compound, symmetry, method, result
NiMgAs, Pnma, r2SCAN, Vzz at the Mg nucleus -0.52 ×10²¹ V/m²; η of the EFG at Mg 0.42; magnitude of e²qQ/h at the Mg site 2.48 MHz; highest-frequency Mg NQR line 0.720 MHz; Vzz at the Ni nucleus 3.24 ×10²¹ V/m²; η of the EFG at Ni 0.09
Cu3Mg2SbO6, R-3c, r2SCAN, Vzz at the O nucleus 7.27 ×10²¹ V/m²; η of the EFG at O 0.70; magnitude of e²qQ/h at the O site 4.50 MHz; highest-frequency O NQR line 1.25 MHz
YErO2Te, P21/m, r2SCAN, Vzz at the Y nucleus 6.04 ×10²¹ V/m²; η of the EFG at Y 0.26; Vzz at the Te nucleus 5.04 ×10²¹ V/m²; η of the EFG at Te 0.76
Ac2Sr2S5, Cmce, r2SCAN+rVV10, Vzz at the Sr nucleus -6.33 ×10²¹ V/m²; η of the EFG at Sr 0.88; magnitude of e²qQ/h at the Sr site 46.7 MHz; highest-frequency Sr NQR line 7.27 MHz; Vzz at the Ac nucleus 11.3 ×10²¹ V/m²; η of the EFG at Ac 0.50
cubic double perovskite InSr2SbO6, -, r2SCAN, Vzz at the Sr nucleus 0.00 ×10²¹ V/m²; Vzz at the In nucleus 0.00 ×10²¹ V/m²; Vzz at the Sb nucleus 0.00 ×10²¹ V/m²; Vzz at the O nucleus 9.34 ×10²¹ V/m²; η of the EFG at O 0.00; magnitude of e²qQ/h at the O site 5.78 MHz
Zn6Au2Pd, Immm, r2SCAN, Vzz at the Pd nucleus -3.40 ×10²¹ V/m²; η of the EFG at Pd 0.35; magnitude of e²qQ/h at the Pd site 54.3 MHz; highest-frequency Pd NQR line 15.9 MHz
ZrPbO3, Amm2, r2SCAN, Vzz at the Pb nucleus -25.0 ×10²¹ V/m²; η of the EFG at Pb 0.64; Vzz at the Zr nucleus 2.16 ×10²¹ V/m²; η of the EFG at Zr 0.75; magnitude of e²qQ/h at the Zr site 9.21 MHz; highest-frequency Zr NQR line 2.54 MHz
UScCsS5, Cmcm, r2SCAN+rVV10, Vzz at the Cs nucleus 5.95 ×10²¹ V/m²; η of the EFG at Cs 0.12; magnitude of e²qQ/h at the Cs site 0.494 MHz; highest-frequency Cs NQR line 0.106 MHz; Vzz at the Sc nucleus 1.56 ×10²¹ V/m²; η of the EFG at Sc 0.90
Ga3ZnAg3, P63/m, r2SCAN, Vzz at the Ag nucleus -2.50 ×10²¹ V/m²; η of the EFG at Ag 0.38; Vzz at the Zn nucleus 0.64 ×10²¹ V/m²; η of the EFG at Zn 0.00; magnitude of e²qQ/h at the Zn site 1.89 MHz; highest-frequency Zn NQR line 0.566 MHz
AuCoSe2, R-3m, r2SCAN, Vzz at the Co nucleus 4.25 ×10²¹ V/m²; η of the EFG at Co 0.00; magnitude of e²qQ/h at the Co site 43.2 MHz; highest-frequency Co NQR line 9.26 MHz; Vzz at the Se nucleus 10.0 ×10²¹ V/m²; η of the EFG at Se 0.00
Ba4Ag2N, P21/m, r2SCAN, Vzz at the N nucleus -0.23 ×10²¹ V/m²; η of the EFG at N 0.07; magnitude of e²qQ/h at the N site 0.116 MHz; highest-frequency N NQR line 0.089 MHz
GaRuLa2, P21/m, r2SCAN, Vzz at the Ru nucleus -8.84 ×10²¹ V/m²; η of the EFG at Ru 0.73; magnitude of e²qQ/h at the Ru site 98.3 MHz; highest-frequency Ru NQR line 27.2 MHz; Vzz at the Ga nucleus -3.45 ×10²¹ V/m²; η of the EFG at Ga 0.35
okayamalite (Ca2SiB2O7), -, r2SCAN, Vzz at the B nucleus -1.33 ×10²¹ V/m²; η of the EFG at B 0.47; magnitude of e²qQ/h at the B site 1.30 MHz; highest-frequency B NQR line 0.675 MHz
Pa4Na3KO12, Im-3, r2SCAN, Vzz at the K nucleus 0.00 ×10²¹ V/m²; Vzz at the Na nucleus 2.18 ×10²¹ V/m²; η of the EFG at Na 0.05; magnitude of e²qQ/h at the Na site 5.47 MHz; highest-frequency Na NQR line 2.74 MHz; Vzz at the Pa nucleus 3.01 ×10²¹ V/m²
Fe3Si, Immm, r2SCAN, Vzz at the Si nucleus 1.39 ×10²¹ V/m²; η of the EFG at Si 0.34
GdLi2IO6, R-3, r2SCAN, Vzz at the Li nucleus 0.17 ×10²¹ V/m²; η of the EFG at Li 0.00; magnitude of e²qQ/h at the Li site 0.165 MHz; highest-frequency Li NQR line 0.082 MHz; Vzz at the Gd nucleus -18.8 ×10²¹ V/m²; η of the EFG at Gd 0.00
Sn2GaCa6, P-62m, r2SCAN, Vzz at the Ga nucleus 1.94 ×10²¹ V/m²; η of the EFG at Ga 0.00; magnitude of e²qQ/h at the Ga site 8.04 MHz; highest-frequency Ga NQR line 4.02 MHz; Vzz at the Sn nucleus 13.6 ×10²¹ V/m²; η of the EFG at Sn 0.00
Ir2InO6, P21/m, r2SCAN, Vzz at the In nucleus -5.16 ×10²¹ V/m²; η of the EFG at In 0.03; magnitude of e²qQ/h at the In site 96.3 MHz; highest-frequency In NQR line 16.1 MHz
CsTlBeBr4, P21/m, r2SCAN+rVV10, Vzz at the Be nucleus 0.077 ×10²¹ V/m²; η of the EFG at Be 0.09; magnitude of e²qQ/h at the Be site 0.098 MHz; highest-frequency Be NQR line 0.049 MHz
AgYCaTe3, Pnma, r2SCAN+rVV10, Vzz at the Y nucleus -1.48 ×10²¹ V/m²; η of the EFG at Y 0.57
Y8CTe3Se3, R-3m, r2SCAN+rVV10, Vzz at the C nucleus 0.01 ×10²¹ V/m²; Vzz at the Te nucleus 5.54 ×10²¹ V/m²; η of the EFG at Te 0.00; Vzz at the Se nucleus 2.03 ×10²¹ V/m²; η of the EFG at Se 0.58
CuZn2GaSe4, R3m, r2SCAN, Vzz at the Cu nucleus 5.23 ×10²¹ V/m²; η of the EFG at Cu 0.00; magnitude of e²qQ/h at the Cu site 27.8 MHz; highest-frequency Cu NQR line 13.9 MHz; Vzz at the Ga nucleus -1.24 ×10²¹ V/m²; η of the EFG at Ga 0.00
C2H6ClN3OS, P21/c, r2SCAN+rVV10, Vzz at the O nucleus -13.3 ×10²¹ V/m²; η of the EFG at O 0.86; magnitude of e²qQ/h at the O site 8.21 MHz; highest-frequency O NQR line 2.22 MHz; Vzz at the S nucleus 18.4 ×10²¹ V/m²; η of the EFG at S 0.72
RhHgKCl6, P-31c, r2SCAN+rVV10, Vzz at the Cl nucleus 16.5 ×10²¹ V/m²; η of the EFG at Cl 0.85; magnitude of e²qQ/h at the Cl site 32.7 MHz; highest-frequency Cl NQR line 18.2 MHz
In4MnCaSe8, R3m, r2SCAN+rVV10, Vzz at the Ca nucleus 0.84 ×10²¹ V/m²; η of the EFG at Ca 0.00; magnitude of e²qQ/h at the Ca site 0.830 MHz; highest-frequency Ca NQR line 0.178 MHz; Vzz at the Mn nucleus -0.08 ×10²¹ V/m²; η of the EFG at Mn 0.29
PuScPbO6, P-31c, r2SCAN+U, Vzz at the Pb nucleus -4.85 ×10²¹ V/m²; η of the EFG at Pb 0.01; Vzz at the Sc nucleus 1.87 ×10²¹ V/m²; η of the EFG at Sc 0.00; magnitude of e²qQ/h at the Sc site 9.96 MHz; highest-frequency Sc NQR line 2.13 MHz
Zn2Cu6Mn, C2/m, r2SCAN, Vzz at the Mn nucleus 0.61 ×10²¹ V/m²; η of the EFG at Mn 0.54; magnitude of e²qQ/h at the Mn site 4.88 MHz; highest-frequency Mn NQR line 1.39 MHz; Vzz at the Zn nucleus 0.41 ×10²¹ V/m²; η of the EFG at Zn 1
Sr2Rh4GeAs3, P-4m2, r2SCAN, Vzz at the Sr nucleus -1.10 ×10²¹ V/m²; η of the EFG at Sr 0.71; magnitude of e²qQ/h at the Sr site 8.11 MHz; highest-frequency Sr NQR line 1.29 MHz; Vzz at the Ge nucleus -10.5 ×10²¹ V/m²; η of the EFG at Ge 0.00
CoAsO4, Imma, r2SCAN+U, Vzz at the Co nucleus 2.31 ×10²¹ V/m²; η of the EFG at Co 0.07; magnitude of e²qQ/h at the Co site 23.5 MHz; highest-frequency Co NQR line 5.03 MHz; Vzz at the As nucleus -10.7 ×10²¹ V/m²; η of the EFG at As 0.44
C13H17N3O, Cc, r2SCAN+rVV10, Vzz at the O nucleus -23.9 ×10²¹ V/m²; η of the EFG at O 0.90; magnitude of e²qQ/h at the O site 14.8 MHz; highest-frequency O NQR line 3.97 MHz
La4GeSbTe2, P2/m, r2SCAN+rVV10, Vzz at the Ge nucleus 1.02 ×10²¹ V/m²; η of the EFG at Ge 0.57; magnitude of e²qQ/h at the Ge site 4.83 MHz; highest-frequency Ge NQR line 0.784 MHz; Vzz at the Sb nucleus 2.07 ×10²¹ V/m²; η of the EFG at Sb 0.61
Ba4SbTe2I, P2/m, r2SCAN+rVV10, Vzz at the Sb nucleus 3.56 ×10²¹ V/m²; η of the EFG at Sb 0.14; magnitude of e²qQ/h at the Sb site 46.8 MHz; highest-frequency Sb NQR line 14.0 MHz; Vzz at the I nucleus -5.16 ×10²¹ V/m²; η of the EFG at I 0.21